Calculated properties

formula	space group	system	functional	remark	result
Si	Fd-3m	In on Si's site at the perfect screw dislocation, Burgers vector 1/2⟨110⟩, line along ⟨110⟩, core structure: glide set, reconstructed with a double period, one defect per 15.4 Å of line	dielectric-dependent r2SCAN hybrid on r2SCAN geometries	the same calculation in r2SCAN missed its lab check	binding energy to the dislocation (positive if they attract, charge -1) 0.53 eV
molybdenum (Mo)	No. 229	Mo-site Fe impurity at the screw dislocation (b = 1/2⟨111⟩), b = 1/2⟨111⟩, line direction ⟨111⟩, defect spacing of 8.1 Å along the line	PBEsol	the same calculation in r2SCAN missed its lab check in other metals	binding energy to the dislocation (positive if they attract) 0.48 eV